First-principles data

Zr3NbZn2 (P4/mmm)
functional: MACE-MPA-0 (machine-learned potential)
shear modulus (Hill average): 38.34 GPa
Young's modulus (Hill average): 102.1 GPa
elastic constant C11: 148.1 GPa
elastic constant C12: 101.2 GPa
elastic constant C13: 76.79 GPa
elastic constant C33: 118.0 GPa

K2AsF5 (I4mm)
functional: GGA-PBEsol
shear modulus (Hill average): 7.83 GPa
Young's modulus (Hill average): 20.83 GPa
elastic constant C11: 36.36 GPa
elastic constant C12: 11.68 GPa
elastic constant C13: 13.61 GPa

Sr3AsBr3 (Pm-3m)
functional: PET-MAD-S 1.6 (machine-learned potential)
shear modulus (Hill average): 20.11 GPa
Young's modulus (Hill average): 49.53 GPa
elastic constant C11: 77.25 GPa
elastic constant C12: 7.48 GPa
elastic constant C44: 13.67 GPa
Poisson's ratio (Hill average): 0.231

In5Al2As7 (R3m)
functional: PET-OMat-S (machine-learned potential)
shear modulus (Hill average): 28.39 GPa
Young's modulus (Hill average): 72.23 GPa
elastic constant C11: 95.17 GPa
elastic constant C12: 33.78 GPa
elastic constant C13: 28.31 GPa
elastic constant C33: 103.9 GPa

Hf6AuSn (Pm-3)
functional: PET-OMat-S (machine-learned potential)
shear modulus (Hill average): 68.19 GPa
Young's modulus (Hill average): 172.0 GPa
elastic constant C11: 265.1 GPa
elastic constant C12: 47.38 GPa
elastic constant C44: 49.38 GPa
highest zone-centre vibration of the computed cell: 207.5 cm⁻¹

Ni3InSn2 (P6/mmm)
functional: SevenNet-l3i5 (machine-learned potential)
shear modulus (Hill average): 34.95 GPa
Young's modulus (Hill average): 94.81 GPa
elastic constant C11: 151.6 GPa
elastic constant C12: 94.84 GPa
elastic constant C13: 75.69 GPa
elastic constant C33: 197.7 GPa

Cd5STeSe3 (P1)
functional: Stillinger-Weber (force field)
shear modulus (Hill average): 29.96 GPa
Young's modulus (Hill average): 75.51 GPa
highest zone-centre vibration of the computed cell: 344.2 cm⁻¹
energy of mixing from Cd5STe4 and Cd5SSe4 in the I-4 structure: 6.883 meV/atom
Poisson's ratio (Hill average): 0.260
longitudinal speed of sound in a polycrystal: 4.051 km/s

CaPd5 (P6/mmm)
functional: PET-OMAD-S (machine-learned potential)
shear modulus (Hill average): 59.90 GPa
Young's modulus (Hill average): 156.5 GPa
elastic constant C11: 201.3 GPa
elastic constant C12: 88.50 GPa
elastic constant C13: 96.27 GPa
elastic constant C33: 260.0 GPa

Ce2Zn2Al4SiGe (Amm2)
functional: PET-OMat-S (machine-learned potential)
shear modulus (Hill average): 37.01 GPa
Young's modulus (Hill average): 95.24 GPa
Poisson's ratio (Hill average): 0.287
longitudinal speed of sound in a polycrystal: 4.802 km/s
transverse speed of sound in a polycrystal: 2.625 km/s
elastic Debye temperature: 325.7 K

ZrMo2VSi4 (Pmm2)
functional: PET-MAD-S 1.6 (machine-learned potential)
shear modulus (Hill average): 58.02 GPa
Young's modulus (Hill average): 154.4 GPa
Poisson's ratio (Hill average): 0.331
longitudinal speed of sound in a polycrystal: 6.105 km/s
transverse speed of sound in a polycrystal: 3.071 km/s
elastic Debye temperature: 415.2 K

HfTaPdSb3 (I212121)
functional: PET-MAD-S 1.6 (machine-learned potential)
shear modulus (Hill average): 48.23 GPa
Young's modulus (Hill average): 127.3 GPa
highest zone-centre vibration of the computed cell: 203.2 cm⁻¹
energy of mixing from Ta2PdSb3 and Hf2PdSb3 in the P-4m2 structure: 5.062 meV/atom
Poisson's ratio (Hill average): 0.320
longitudinal speed of sound in a polycrystal: 4.101 km/s

HfRu2Ge (P4/mmm)
functional: PET-OMAD-S (machine-learned potential)
shear modulus (Hill average): 110.2 GPa
Young's modulus (Hill average): 283.0 GPa
elastic constant C11: 347.8 GPa
elastic constant C12: 158.0 GPa
elastic constant C13: 144.7 GPa
elastic constant C33: 370.6 GPa

Ti4NbCo5 (P4/mmm)
functional: SevenNet-0 (machine-learned potential)
shear modulus (Hill average): 18.12 GPa
Young's modulus (Hill average): 52.43 GPa
elastic constant C11: 174.2 GPa
elastic constant C12: 159.5 GPa
elastic constant C13: 159.4 GPa
elastic constant C33: 183.8 GPa

TiMoN (P4/nmm)
functional: PET-OMat-S (machine-learned potential)
shear modulus (Hill average): 120.1 GPa
Young's modulus (Hill average): 308.6 GPa
elastic constant C11: 370.8 GPa
elastic constant C12: 137.8 GPa
elastic constant C13: 169.0 GPa
elastic constant C33: 489.8 GPa

AgMnInTe3 (P1)
functional: PET-OMat-S (machine-learned potential)
shear modulus (Hill average): 11.32 GPa
Young's modulus (Hill average): 30.74 GPa
Poisson's ratio (Hill average): 0.357
longitudinal speed of sound in a polycrystal: 3.070 km/s
transverse speed of sound in a polycrystal: 1.447 km/s
elastic Debye temperature: 149.9 K

ErSeF (P4/nmm)
functional: SevenNet-0 (machine-learned potential)
shear modulus (Hill average): 36.23 GPa
Young's modulus (Hill average): 95.40 GPa
elastic constant C11: 137.5 GPa
elastic constant C12: 72.46 GPa
elastic constant C13: 60.90 GPa
elastic constant C33: 120.9 GPa

Sn5Ge4Si3 (P3m1)
functional: GFN1-xTB (tight binding)
shear modulus (Hill average): 18.25 GPa
Young's modulus (Hill average): 49.59 GPa
elastic constant C11: 77.05 GPa
elastic constant C12: 47.08 GPa
elastic constant C13: 42.13 GPa
elastic constant C33: 114.0 GPa

CdZn2Te3 (C2221)
functional: PET-OMat-S (machine-learned potential)
shear modulus (Hill average): 18.45 GPa
Young's modulus (Hill average): 47.90 GPa
Poisson's ratio (Hill average): 0.298
longitudinal speed of sound in a polycrystal: 3.423 km/s
transverse speed of sound in a polycrystal: 1.837 km/s
elastic Debye temperature: 193.0 K

GeBi2SeTe3 (R3m)
functional: DFT-LDA
shear modulus (Hill average): 27.77 GPa
Young's modulus (Hill average): 68.74 GPa
elastic constant C11: 88.25 GPa
elastic constant C12: 23.04 GPa
elastic constant C13: 29.67 GPa
elastic constant C33: 57.49 GPa

Zr6AuAg (Pm-3)
functional: MACE-MPA-0 (machine-learned potential)
shear modulus (Hill average): 41.14 GPa
Young's modulus (Hill average): 110.7 GPa
elastic constant C11: 190.5 GPa
elastic constant C12: 84.25 GPa
elastic constant C44: 34.64 GPa
Poisson's ratio (Hill average): 0.346

KLi2Bi (R-3m)
functional: PET-OMAD-S+D3(BJ) (machine-learned potential)
shear modulus (Hill average): 19.88 GPa
Young's modulus (Hill average): 42.92 GPa
elastic constant C11: 71.64 GPa
elastic constant C12: 10.51 GPa
elastic constant C13: -7.50 GPa
elastic constant C33: 35.12 GPa

Rb3AlGa2O6 (C2/m)
functional: MACE-MPA-0 (machine-learned potential)
shear modulus (Hill average): 55.08 GPa
Young's modulus (Hill average): 140.1 GPa
Poisson's ratio (Hill average): 0.272
longitudinal speed of sound in a polycrystal: 5.710 km/s
transverse speed of sound in a polycrystal: 3.196 km/s
elastic Debye temperature: 446.9 K

CaPb2MoO6 (C2/m)
functional: PET-OMat-S (machine-learned potential)
shear modulus (Hill average): 36.85 GPa
Young's modulus (Hill average): 98.14 GPa
Poisson's ratio (Hill average): 0.332
longitudinal speed of sound in a polycrystal: 4.458 km/s
transverse speed of sound in a polycrystal: 2.238 km/s
elastic Debye temperature: 305.8 K

RbBaSrTlI6 (R3)
functional: PET-OMAD-S+D3(BJ) (machine-learned potential)
remark: doubtful: it relaxed to a cell whose proportions differ from the given one's by over 8%
shear modulus (Hill average): 2.57 GPa
Young's modulus (Hill average): 7.27 GPa
elastic constant C11: 24.19 GPa
elastic constant C12: 21.39 GPa
elastic constant C13: 11.79 GPa
elastic constant C33: 11.61 GPa